DFT results

otherwise H-covered 4H-SiC(000-1), reaction CH3* → CH3(g) (desorption of a radical) at a surface C atom, a neighbouring C bears H, 0.98 nm² cell; r²SCAN+rVV10 (remark: not checked against measurements); energy of desorption 3.59 eV
otherwise adsorbate-free InP(110) surface, reaction CH3* → CH3(g) (desorption of a radical) at a surface In atom, a neighbouring P bears nothing, 1.47 nm² cell; HSE06-D3(BJ)//r²SCAN+rVV10 (remark: not checked against measurements); energy of desorption 1.09 eV
otherwise clean GaAs(001)-c(4×4)β, reaction C2H5* → C2H5(g) (desorption of a radical) at a surface As atom, a neighbouring As bears nothing, the dimer is the middle one of its block, 1.28 nm² cell; r²SCAN+rVV10 (remark: not checked against measurements); energy of desorption 1.17 eV
H-passivated GaP(001)-2×2, except at the reaction site, reaction CH3* → CH3(g) (desorption of a radical) at a surface P atom, one H on each dimer, a neighbouring P bears H, 1.18 nm² cell; r²SCAN+rVV10 (remark: not checked against measurements); energy of desorption 3.11 eV